{"formula": "sinoite (Si2N2O)", "case": "B_Si-Al_Si associate, charge +1, spin 3/2, about C1 symmetry, nucleus: B with 1 O at 1.43 Å and 3 N at 1.54 to 1.66 Å, part of the defect, 1.59 Å from the atom with the most spin", "xc": "hybrid DFT (HSE06)", "remark": "in a test radical the isotropic part was over 25% off the all-electron value", "principal ¹¹B hyperfine coupling constant of smallest magnitude [MHz]": -10.2, "principal ¹¹B hyperfine coupling constant with the second-largest absolute value [MHz]": -11.5, "¹¹B principal hyperfine component Azz (largest in magnitude) [MHz]": -12.6, "core polarisation term of the ¹¹B isotropic HFCC [MHz]": 1.22}
{"formula": "c-BN", "case": "V_B-S_N associate, charge +1, spin 1/2, about Cs symmetry, nucleus: B with 4 N at 1.53 to 1.56 Å, 1.53 Å from the atom with the most spin, mean of 2 alike", "xc": "hybrid DFT (HSE06)", "remark": "may be spin-contaminated; in a test radical the isotropic part was over 25% off the all-electron value", "principal ¹¹B hyperfine coupling constant of smallest magnitude [MHz]": -13.4, "principal ¹¹B hyperfine coupling constant with the second-largest absolute value [MHz]": -19.1, "¹¹B principal hyperfine component Azz (largest in magnitude) [MHz]": -21.0, "core polarisation term of the ¹¹B isotropic HFCC [MHz]": 1.88}
{"formula": "4H-SiC", "sg": "P6_3mc", "case": "vanadium-for-Si substitution neighboring a B-for-C substitution, 4H polytype, charge -1, spin 1/2, on the quasi-cubic site of C and the quasi-cubic site of Si, about Cs symmetry, nucleus: B with 3 Si at 1.92 to 1.93 Å and 1 V at 2.00 Å, part of the defect, 2.0 Å from the atom with the most spin", "xc": "hybrid DFT (HSE06)", "remark": "a mean over unlike nuclei or directions; sensitive to the k-mesh; in a test radical the isotropic part was over 25% off the all-electron value", "principal ¹¹B hyperfine coupling constant of smallest magnitude [MHz]": -22.4, "principal ¹¹B hyperfine coupling constant with the second-largest absolute value [MHz]": -25.0, "¹¹B principal hyperfine component Azz (largest in magnitude) [MHz]": -26.9, "core polarisation term of the ¹¹B isotropic HFCC [MHz]": 4.47}